DFT results

Crystal & Case & Method & Remark & Result \\
\hline
GeO2/Ge(001) interface with a nearby oxygen vacancy & 0.8 Å into the Ge from interface 2, at a site bonded to 2 Ge, Fermi level at the VBM of Ge, against O2 molecules & HSE & one site in one model; not checked against measurements & defect formation energy in charge state 0 3.01 eV \\
gas-phase reaction [AlH2Et]2 → 2 AlH2Et & - & PBE0-D3(BJ) & not checked against measurements & dissociation enthalpy at 298 K 157.2 kJ/mol; molar reaction entropy Δ_rS_m at 298 K and 1 bar 190 J/(mol K) \\
adlayer of CuCp on Al-terminated θ-CuAl2(001) & lateral cell area: 1.83 nm² & optB88-vdW//rev-vdW-DF2 & not checked against measurements; the surface itself rearranges & adlayer formation energy per adsorbate at 3.8/nm², with bulk Cu, gaseous CH4 and gaseous H2 as reference states 5.46 eV; adlayer formation energy per adsorbate at 4.4/nm², with bulk Cu, gaseous CH4 and gaseous H2 as reference states 5.57 eV; adlayer formation energy per adsorbate at 4.9/nm², with bulk Cu, gaseous CH4 and gaseous H2 as reference states 5.73 eV; adlayer formation energy per adsorbate at 5.5/nm², with bulk Cu, gaseous CH4 and gaseous H2 as reference states 5.87 eV \\
2H-MoSe2 & point defect Cr_Mo, under the most favourable growth conditions for the dopant, Δμ_Cr = -2.11 eV and Δμ_Mo = -2.27 eV relative to the elemental phases & r²SCAN+rVV10 with HSE06 band edges & not checked against measurements & formation energy (charge -1, Fermi level at VBM) 1.90 eV \\
Br adsorbed on clean Cu(110), coverage 8.4 nm⁻² & A = 0.72 nm² per surface cell & r²SCAN+rVV10 & - & number of cleaved back bonds in the supercell 0.0 \\
gaseous Ga(SiH3)3⁻ & doublet, anion of: tris(silyl)gallium & ωB97X-D3(BJ) & - & ZPE 1.985 eV \\
B-Ta2O5 & point defect Au_i & DD-RSH-CAM & this charge state isn't settled & shortest Au–O bond length, q = +5 1.92 angstrom; shortest Au–O bond length, q = +3 1.96 angstrom; shortest Au–O bond length, q = +1 2.01 angstrom \\
a free-standing (100) film of 8 cation layers cut from tetragonal (P42/nmc) ZrO2 & indexed on a 3.6 × 3.6 × 5.2 Å cell, with 1 × (O added as a peroxide) on each face per 37 Å² cell & r²SCAN+rVV10 & not checked against measurements; it may have no barrier to the lower form; only metastable; the k-mesh can miss a band edge & ionisation energy (mean of both faces) 6.24 eV; E_vac − E_CBM averaged over both faces 2.60 eV; calculated energy gap (counting any surface states) 3.6 eV \\
an O vacancy holding one H in amorphous InGaZnO4 (cooled at 3 K/ps) & mean over sites, Fermi level at the conduction band minimum, against ½O2 and ½H2 & HSE & a learned potential made the glass; not checked against measurements; some of its traps are shallow in r2SCAN, and may ionise in a larger cell & formation energy in charge state -1 4.63 eV \\
gas-phase dissociative electron attachment e⁻ + GeH3(NHtBu) → GeH2(NHtBu) + H⁻ & - & B2GP-PLYP-D3(BJ)//ωB97X-D3(BJ) & not checked against measurements & minimum energy thermochemically required for the reaction at 0 K 2.82 eV \\
antiparallel bilayer ZrSe2 with AbC AcB stacking & site order bottom to top, uppercase = anion, symmetric double-gate doping, T_el = 300 K, fixed ions & r²SCAN+rVV10 & not checked against measurements & fraction of free carriers localised on layer 1 from the bottom at a hole concentration of 3×10¹³ cm⁻² 0.55; fraction of free carriers localised on layer 2 from the bottom at a hole concentration of 3×10¹³ cm⁻² 0.45; fraction of free carriers localised on layer 1 from the bottom at a hole concentration of 1×10¹³ cm⁻² 0.62; fraction of free carriers localised on layer 2 from the bottom at a hole concentration of 1×10¹³ cm⁻² 0.38; fraction of free carriers localised on layer 1 from the bottom at a hole concentration of 0.3×10¹³ cm⁻² 0.70; fraction of free carriers localised on layer 2 from the bottom at a hole concentration of 0.3×10¹³ cm⁻² 0.30 \\
unsupported (001) nanosheet comprising 6 cationic layers of m-Hf0.5Zr0.5O2 (P21/c) & ordering: alternating Hf/Zr planes, surface substitution: O → NH, 2 per face per cell, cell area: 27 Å² & one-shot HSE06 on r²SCAN+rVV10 orbitals and geometries & not checked against measurements; sensitive to the arrangement of H & shift in bulk-based ionization potential from the bare-slab value (averaged over both surfaces) -1.66 eV \\